{"formula": "rhombohedral LuAuO₂", "sg": "R-3m", "xc": "DFT (LDA)", "electron effective mass [m_e]": 0.60}
{"formula": "trigonal Cd₃Zn₅S₄Se₄", "sg": "P3m1", "case": "under 6 GPa", "xc": "DFT-PBEsol", "electron effective mass [m_e]": 0.13}